polar orthorhombic (Pca21) ZrO2 with Ba on 6.25% of the cation sites and Nb on 12.5% of the cation sites, stress-free, one quasi-random Zr26Nb4Ba2O64 cell, uniform polarization reversal with oxygen crossing the cation planes, through Pbcm by r2SCAN (remark: the same calculation in r2SCAN+rVV10 missed its lab check; real films switch at far lower fields) → intrinsic coercive field from the maximum slope of the switching path, forward 11.4 MV/cm, intrinsic E_c from the steepest slope of the path (backward) 15.0 MV/cm
polar Pca2₁ Hf0.5Zr0.5O2 containing Zn on 3.12% of cation sites together with compensating O-site vacancies on 1.56% of O sites, (111) film at -2% biaxial strain, one quasi-random Zr16Hf15ZnO63 cell, uniform polarization reversal with the polar and spacer layers swapping roles by r2SCAN (remark: the same calculation in r2SCAN+rVV10 missed its lab check; real films switch at far lower fields) → intrinsic coercive field from the maximum slope of the switching path, forward 8.9 MV/cm, intrinsic E_c from the steepest slope of the path (backward) 4.9 MV/cm
polar orthorhombic (Pca21) HfO2 with Er on 6.25% of the cation sites and compensating vacancies on 1.56% of the O sites, (001) film at -2% biaxial strain, one quasi-random Hf30Er2O63 cell, uniform polarization reversal with the polar and spacer layers swapping roles by r²SCAN+rVV10 (remark: this method missed its lab check; real films switch at far lower fields) → intrinsic coercive field from the maximum slope of the switching path, forward 15.0 MV/cm, intrinsic E_c from the steepest slope of the path (backward) 12.1 MV/cm
polar orthorhombic (Pca21) HfO2 with Sr on 6.25% of the cation sites and compensating vacancies on 3.12% of the O sites, (001) film at 0% biaxial strain, one quasi-random Hf30Sr2O62 cell, uniform polarization reversal with oxygen crossing the cation planes, through Pbcm by r2SCAN (remark: the same calculation in r2SCAN+rVV10 missed its lab check; real films switch at far lower fields) → intrinsic coercive field from the maximum slope of the switching path, forward 19.1 MV/cm, intrinsic E_c from the steepest slope of the path (backward) 19.1 MV/cm
polar orthorhombic (Pca21) Hf0.5Zr0.5O2 with Sr on 6.25% of the cation sites and compensating vacancies on 3.12% of the O sites, (111) film at +2% biaxial strain, one quasi-random Hf15Zr15Sr2O62 cell, uniform polarization reversal with the polar and spacer layers swapping roles by PBEsol (remark: the same calculation in r2SCAN+rVV10 missed its lab check; a lower form of the start was found late in this method; real films switch at far lower fields) → intrinsic coercive field from the maximum slope of the switching path, forward 5.3 MV/cm, intrinsic E_c from the steepest slope of the path (backward) 3.1 MV/cm
Ti-substituted Pca2₁ HfO2, 12.5% of cation sites, (001) film at +2% biaxial strain, one quasi-random Hf28Ti4O64 cell, uniform polarization reversal with the polar and spacer layers swapping roles by r²SCAN+rVV10 (remark: this method missed its lab check; the path passes a structure below both polar states; real films switch at far lower fields) → intrinsic coercive field from the maximum slope of the switching path, forward 29.2 MV/cm, intrinsic E_c from the steepest slope of the path (backward) 28.0 MV/cm
Hf0.5Zr0.5O2 (Pca2₁), (101) film at +1% biaxial strain, one quasi-random Hf16Zr16O64 cell, uniform polarization reversal with oxygen crossing the cation planes, through Pbcm by PBEsol (remark: the same calculation in r2SCAN+rVV10 missed its lab check; real films switch at far lower fields) → intrinsic coercive field from the maximum slope of the switching path, forward 17.3 MV/cm, intrinsic E_c from the steepest slope of the path (backward) 17.2 MV/cm
polar orthorhombic (Pca21) HfO2 with Sc on 6.25% of the cation sites and compensating vacancies on 1.56% of the O sites, (001) film at +2% biaxial strain, one quasi-random Hf30Sc2O63 cell, uniform polarization reversal with oxygen crossing the cation planes, through Pbcm by r2SCAN (remark: the same calculation in r2SCAN+rVV10 missed its lab check; real films switch at far lower fields) → intrinsic coercive field from the maximum slope of the switching path, forward 18.6 MV/cm, intrinsic E_c from the steepest slope of the path (backward) 18.4 MV/cm
polar orthorhombic (Pca21) HfO2 with Ce on 12.5% of the cation sites, (111) film at -2% biaxial strain, one quasi-random Hf28Ce4O64 cell, uniform polarization reversal through the tetragonal structure by LDA (remark: the same calculation in r2SCAN+rVV10 missed its lab check; the tetragonal structure is distorted; real films switch at far lower fields) → intrinsic coercive field from the maximum slope of the switching path, forward 13.9 MV/cm, intrinsic E_c from the steepest slope of the path (backward) 11.8 MV/cm
polar orthorhombic (Pca21) ZrO2 with Mg on 6.25% of the cation sites and Nb on 12.5% of the cation sites, stress-free, one quasi-random Zr26Nb4Mg2O64 cell, uniform polarization reversal with oxygen crossing the cation planes, through Pbcm by LDA (remark: the same calculation in r2SCAN+rVV10 missed its lab check; real films switch at far lower fields) → intrinsic coercive field from the maximum slope of the switching path, forward 14.1 MV/cm, intrinsic E_c from the steepest slope of the path (backward) 15.2 MV/cm
polar Pca2₁ Hf0.25Zr0.75O2 containing Sr on 3.12% of cation sites together with compensating O-site vacancies on 1.56% of O sites, stress-free, one quasi-random Zr24Hf7SrO63 cell, uniform polarization reversal with the polar and spacer layers swapping roles by r²SCAN+rVV10 (remark: this method missed its lab check; real films switch at far lower fields) → intrinsic coercive field from the maximum slope of the switching path, forward 10.2 MV/cm, intrinsic E_c from the steepest slope of the path (backward) 9.0 MV/cm
polar orthorhombic (Pca21) ZrO2 with N on 3.12% of the anion sites and compensating vacancies on 1.56% of the O sites, (111) film at -2% biaxial strain, Zr32O61N2 cell, uniform polarization reversal through the tetragonal structure by r²SCAN+rVV10 (remark: this method missed its lab check; real films switch at far lower fields) → intrinsic coercive field from the maximum slope of the switching path, forward 7.3 MV/cm, intrinsic E_c from the steepest slope of the path (backward) 6.3 MV/cm
polar orthorhombic (Pca2_1) ZrO2, La on 3.12% of cation sites, Sc on 3.12% of cation sites, compensating O vacancies on 1.56% of O sites, stress-free, one quasi-random Zr30LaScO63 cell, uniform polarization reversal with the polar and spacer layers swapping roles by PBEsol (remark: the same calculation in r2SCAN+rVV10 missed its lab check; real films switch at far lower fields) → intrinsic coercive field from the maximum slope of the switching path, forward 7.9 MV/cm, intrinsic E_c from the steepest slope of the path (backward) 6.9 MV/cm
polar orthorhombic (Pca21) Hf0.5Zr0.5O2 with Ti on 12.5% of the cation sites, (111) film at -2% biaxial strain, one quasi-random Hf14Zr14Ti4O64 cell, uniform polarization reversal with oxygen crossing the cation planes, through Pbcm by LDA (remark: the same calculation in r2SCAN+rVV10 missed its lab check; real films switch at far lower fields) → intrinsic coercive field from the maximum slope of the switching path, forward 13.6 MV/cm, intrinsic E_c from the steepest slope of the path (backward) 13.3 MV/cm
polar Pca2₁ Hf0.5Zr0.5O2 containing Ba on 3.12% of cation sites together with compensating O-site vacancies on 1.56% of O sites, (111) film at +1% biaxial strain, one quasi-random Zr16Hf15BaO63 cell, uniform polarization reversal with oxygen crossing the cation planes, through Pbcm by r²SCAN+rVV10 (remark: this method missed its lab check; real films switch at far lower fields) → intrinsic coercive field from the maximum slope of the switching path, forward 16.7 MV/cm, intrinsic E_c from the steepest slope of the path (backward) 15.7 MV/cm
polar Pca2₁ HfO2 containing Y on 12.5% of cation sites together with compensating O-site vacancies on 3.12% of O sites, (001) film at 0% biaxial strain, one quasi-random Hf28Y4O62 cell, uniform polarization reversal through the tetragonal structure by LDA (remark: the same calculation in r2SCAN+rVV10 missed its lab check; the tetragonal structure is distorted; real films switch at far lower fields) → intrinsic coercive field from the maximum slope of the switching path, forward 10.1 MV/cm, intrinsic E_c from the steepest slope of the path (backward) 7.5 MV/cm